Computed values

1. Ag impurity at the Sigma 11 (113) symmetric tilt boundary about [11̄0] in fcc Cu, one segregated atom for every 0.85 nm² of boundary: r2SCAN meta-GGA (remark: this method missed its lab check) E_seg,min (from a bulk Cu substitutional site, negative if bound) -0.25 eV